- AlB2-type ZrB₂: LDA mean density of states in a window of roughly ±0.2 eV centred on EF 0.101 states/eV per atom
- MoC₂ (space group P6/mmm), in the MoB₂ lattice: PBEsol mean density of states in a window of roughly ±0.2 eV centred on EF 0.685 states/eV per atom, average vF 6.238 10⁵ m/s
- AlB2-type NbB₂, under an applied pressure of 8 GPa: PBEsol mean density of states in a window of roughly ±0.2 eV centred on EF 0.325 states/eV per atom, average vF 8.511 10⁵ m/s, Voigt–Reuss–Hill shear modulus 237.1 GPa, isotropic Young's modulus in the Voigt–Reuss–Hill (VRH) scheme 575.4 GPa, elastic stiffness c11 670.1 GPa, elastic stiffness c12 141.4 GPa [observed: NbB2 (hexagonal, P6/mmm) at ambient pressure: Young's modulus 650 GPa]
- rock-salt ZrC (space group Fm-3m), +3.38% shear strain between [110] and [001]: LDA mean density of states in a window of roughly ±0.2 eV centred on EF 0.151 states/eV per atom, average vF 5.369 10⁵ m/s, elastic strain energy 7.294 meV atom⁻¹, shear component of the stress tensor 5.579 GPa
- V₂AlC MAX phase (space group P6₃/mmc), under an applied pressure of 12 GPa: LDA mean density of states in a window of roughly ±0.2 eV centred on EF 0.501 states/eV per atom
- AuLi (space group P6₃/mmc): WC mean density of states in a window of roughly ±0.2 eV centred on EF 0.242 states/eV per atom
- TaWRuC (space group P-6m2): r2SCAN+SOC mean density of states in a window of roughly ±0.2 eV centred on EF 0.551 states/eV per atom
- fluorite-type PtAl₂ (space group Fm-3m): PBE mean density of states in a window of roughly ±0.2 eV centred on EF 0.398 states/eV per atom, average vF 9.893 10⁵ m/s
- collapsed tetragonal CaFe₂As₂: LDA mean density of states in a window of roughly ±0.2 eV centred on EF 0.470 states/eV per atom
- TiP₂ (space group P6/mmm): LDA mean density of states in a window of roughly ±0.2 eV centred on EF 0.780 states/eV per atom, average vF 5.117 10⁵ m/s
- TiTaW₂ (space group P4mm): AM05 mean density of states in a window of roughly ±0.2 eV centred on EF 1.098 states/eV per atom, average vF 4.399 10⁵ m/s
- In₃N₂As (space group P3m1): PBEsol mean density of states in a window of roughly ±0.2 eV centred on EF 0.160 states/eV per atom, Drude plasma energy ħω_p averaged over directions 2.312 eV, bare in-plane plasma frequency ωp,ab 2.611 eV, Drude plasma frequency for light polarized along c 1.547 eV, mean ρ0 × λ over crystal directions 49.11 10⁻¹⁶ Ω m², in-plane ρ0 × λ (⊥ c) 39.69 10⁻¹⁶ Ω m²